Q: What does r2SCAN+rVV10 give for ZrO2 with the monoclinic P21/c structure and dual cation substitution by La (6.25%) and Nb (6.25%) (film constrained in plane to the (001) net of the polar phase, biaxially strained by 0%, own lowest-energy orientation, alloy modeled by one Zr28La2Nb2O64 SQS)?
A: The effective coordination number of O is 3.3 and the mean bond length of O is 2.141 Å.